Within PBEsol on HSE06 geometries, a defect pair of lutetium incorporated on the hafnium sublattice and tin incorporated on the hafnium sublattice in monoclinic HfO₂ (charge +1, spin 1, about C1 symmetry, nucleus: O with 1 Sn at 2.01 Å, 1 Hf at 2.10 Å, 1 O at 2.26 Å and 1 Lu at 2.38 Å, 2.98 Å from the atom with the most spin) is found to have an isotropic hyperfine parameter a for ¹⁷O of -12.0 MHz, a uniaxial hyperfine constant b of the oxygen-17 nucleus (A∥ = a + 2b) of -24.0 MHz, a CQ(¹⁷O) of 5.66 MHz and a ∫(ρ↑ − ρ↓) dV over the atom's Voronoi cell of 0.343 electrons.

Within r²SCAN, a Zn atom (bonded to 4 O and 1 H; to 4 O without the defect; 2.19 Å from the defect) at an O vacancy with one H 2.3 Å away (charge -1; as H on metal; the missing O was bonded to 2 Ga and 1 Zn; the metals nearest to the vacant site are Zn at 1.2 Å, Ga at 1.7 Å, Ga at 2.5 Å, Ga at 3.0 Å and Ga at 3.1 Å) in amorphous Ga-Zn oxide (Ga:Zn = 2:1) (remark: such values missed their lab check; a learned potential made the glass; metals trap two of the electrons) is found to have a ⁶⁷Zn C_Q of -19.2 MHz and a η (EFG) of 0.44.

Within r2SCAN+rVV10//rev-vdW-DF2, the reaction Cu(acac)* → Cu(CH3C(O)CHC(CH2)O)* + H* on Al/Cu-terminated θ-CuAl2(101) (acac: acetylacetonate) (remark: this method puts whole depositions too far uphill) is found to have a reaction energy E_rxn, non-interacting separate adsorbates of 0.29 eV.

Phosphorus incorporated on the aluminum sublattice in ordered In₀.₂₅Al₀.₇₅As [P4̄3m] (ordered phase of the alloy) was studied in r2SCAN with HSE06 band edges, where its trap level Et − Ev (+2/+1) equals 0.73 eV, its trap depth Ec − Et (+2/+1) equals 1.42 eV, its trap level Et − Ev (+1/0) equals 1.11 eV, its trap depth Ec − Et (+1/0) equals 1.04 eV, its trap level Et − Ev (0/−1) equals 1.73 eV and its trap depth Ec − Et (0/−1) equals 0.42 eV.